Within r2SCAN+rVV10, PtBi3 (P21/m) is found to have a zz component of the Pt electric-field-gradient tensor in its principal axis system of -8.98 ×10²¹ V/m² and an electric field gradient asymmetry η at the platinum nucleus of 0.70.
Within r2SCAN, TlAgHgF6 (P42nm, No. 102) is found to have a zz component of the Hg electric-field-gradient tensor in its principal axis system of 11.2 ×10²¹ V/m² and an electric field gradient asymmetry η at the mercury nucleus of 0.16.
Within r2SCAN+rVV10, Ba3La2PuTe6 (C2/m, No. 12) is found to have a zz component of the La electric-field-gradient tensor in its principal axis system of 0.75 ×10²¹ V/m², an electric field gradient asymmetry η at the lanthanum nucleus of 0.71, a La NQCC (absolute value) of 3.75 MHz and a highest nuclear quadrupole resonance frequency of lanthanum of 0.761 MHz.
Within r2SCAN, EuAuIn2 (Cmcm) is found to have a zz component of the Au electric-field-gradient tensor in its principal axis system of -5.16 ×10²¹ V/m² and an electric field gradient asymmetry η at the gold nucleus of 0.93.
fischesserite (Ag3AuSe2) was studied in r2SCAN, where its zz component of the Au electric-field-gradient tensor in its principal axis system equals -40.0 ×10²¹ V/m², its electric field gradient asymmetry η at the gold nucleus equals 0.00, its Au NQCC (absolute value) equals 529 MHz and its highest nuclear quadrupole resonance frequency of gold equals 264 MHz.
Within r2SCAN, YIrGaAl4 (P4/mmm, No. 123) is found to have a zz component of the Ir electric-field-gradient tensor in its principal axis system of 7.25 ×10²¹ V/m², an electric field gradient asymmetry η at the iridium nucleus of 0.00, an Ir NQCC (absolute value) of 143 MHz and a highest nuclear quadrupole resonance frequency of iridium of 71.5 MHz.
Within r2SCAN, Hf3Ir2CuAl3 (P-62m) is found to have a zz component of the Hf electric-field-gradient tensor in its principal axis system of 21.3 ×10²¹ V/m², an electric field gradient asymmetry η at the hafnium nucleus of 0.18, a Hf NQCC (absolute value) of 1734 MHz, a highest nuclear quadrupole resonance frequency of hafnium of 370 MHz, a zz component of the Ir electric-field-gradient tensor in its principal axis system of 41.4 ×10²¹ V/m² and an electric field gradient asymmetry η at the iridium nucleus of 0.00.
ZrIrPtZn (I-4m2, No. 119) was studied in r2SCAN, where its zz component of the Ir electric-field-gradient tensor in its principal axis system equals 7.49 ×10²¹ V/m² and its electric field gradient asymmetry η at the iridium nucleus equals 0.00.
Sr3Pt2 (R-3) was studied in r2SCAN, where its zz component of the Pt electric-field-gradient tensor in its principal axis system equals -16.4 ×10²¹ V/m² and its electric field gradient asymmetry η at the platinum nucleus equals 0.16.
NbCoPt2 (Pmmn, No. 59) was studied in r2SCAN, where its zz component of the Pt electric-field-gradient tensor in its principal axis system equals 4.48 ×10²¹ V/m² and its electric field gradient asymmetry η at the platinum nucleus equals 0.63.
Within r2SCAN, PtSi (P63/mmc) is found to have a zz component of the Pt electric-field-gradient tensor in its principal axis system of -13.5 ×10²¹ V/m² and an electric field gradient asymmetry η at the platinum nucleus of 0.00.
Within r2SCAN, La6Rh3Pt (P21/m, No. 11) is found to have a zz component of the Pt electric-field-gradient tensor in its principal axis system of -14.2 ×10²¹ V/m² and an electric field gradient asymmetry η at the platinum nucleus of 0.06.
LaCu3Au2 (P6/mmm, No. 191) was studied in r2SCAN, where its zz component of the Au electric-field-gradient tensor in its principal axis system equals -18.3 ×10²¹ V/m², its electric field gradient asymmetry η at the gold nucleus equals 0.00, its Au NQCC (absolute value) equals 242 MHz and its highest nuclear quadrupole resonance frequency of gold equals 121 MHz.
Within r2SCAN+rVV10, Hg3GaAsSCl4 (P63mc, No. 186) is found to have a zz component of the Hg electric-field-gradient tensor in its principal axis system of -70.1 ×10²¹ V/m², an electric field gradient asymmetry η at the mercury nucleus of 0.05, a Hg NQCC (absolute value) of 656 MHz and a highest nuclear quadrupole resonance frequency of mercury of 328 MHz.
Within r2SCAN, Ni8Rh6Pt (P-1, No. 2) is found to have a zz component of the Pt electric-field-gradient tensor in its principal axis system of 5.61 ×10²¹ V/m² and an electric field gradient asymmetry η at the platinum nucleus of 0.31.
Hf2Ti3Ir (P63/mmc) was studied in r2SCAN, where its zz component of the Hf electric-field-gradient tensor in its principal axis system equals -0.99 ×10²¹ V/m², its Hf NQCC (absolute value) equals 80.4 MHz and its highest nuclear quadrupole resonance frequency of hafnium equals 17.2 MHz.
Within r2SCAN, Tb3Pt2Ga9 (Immm, No. 71) is found to have a zz component of the Pt electric-field-gradient tensor in its principal axis system of -1.02 ×10²¹ V/m² and an electric field gradient asymmetry η at the platinum nucleus of 0.43.
MgPdPtZn (I-4m2, No. 119) was studied in r2SCAN, where its zz component of the Pt electric-field-gradient tensor in its principal axis system equals 15.8 ×10²¹ V/m² and its electric field gradient asymmetry η at the platinum nucleus equals 0.00.
BaSr2Au4 (I-42d, No. 122) was studied in r2SCAN, where its zz component of the Au electric-field-gradient tensor in its principal axis system equals -10.5 ×10²¹ V/m², its electric field gradient asymmetry η at the gold nucleus equals 0.47, its Au NQCC (absolute value) equals 139 MHz and its highest nuclear quadrupole resonance frequency of gold equals 72.3 MHz.
BaAuIn2Ga (I4mm, No. 107) was studied in r2SCAN, where its zz component of the Au electric-field-gradient tensor in its principal axis system equals -8.95 ×10²¹ V/m² and its electric field gradient asymmetry η at the gold nucleus equals 0.00.
CaAu2SnS4 (I222, No. 23) was studied in r2SCAN+rVV10, where its zz component of the Au electric-field-gradient tensor in its principal axis system equals -49.7 ×10²¹ V/m² and its electric field gradient asymmetry η at the gold nucleus equals 0.04.
Within r2SCAN+rVV10, K2LiHgCl5 (Cmc21, No. 36) is found to have a zz component of the Hg electric-field-gradient tensor in its principal axis system of -17.8 ×10²¹ V/m² and an electric field gradient asymmetry η at the mercury nucleus of 0.48.
V4AuGeC2 (P-6m2) was studied in r2SCAN, where its zz component of the Au electric-field-gradient tensor in its principal axis system equals -21.5 ×10²¹ V/m², its electric field gradient asymmetry η at the gold nucleus equals 0.00, its Au NQCC (absolute value) equals 285 MHz and its highest nuclear quadrupole resonance frequency of gold equals 142 MHz.
Within r2SCAN, Ba2PdPtGa6 (R-3m, No. 166) is found to have a zz component of the Pd electric-field-gradient tensor in its principal axis system of -0.83 ×10²¹ V/m².